DFT results

Formula & Space group & System & Method & Calculated electronic band gap [eV] & expt. \\
\hline
Ba$_{2}$ZnAl & R3m, #160 & - & HSE06 & 0.0 & - \\
AgAuS & P2$_{1}$/m, #11 & under biaxial strain of +2% in the (100) plane & r²SCAN+D3(BJ) & 0.4 & - \\
Rh5Cd & P4/mmm & +2.4% uniaxial strain along [110] & HSE06 & 0.0 & - \\
greenockite (CdS) & - & uniaxial ε_[0001] = +2%, ε$_{⊥}$ = 0 & B3PW91 & 2.4 & unstrained CdS (wurtzite, P63mc): band gap 2.5 eV \\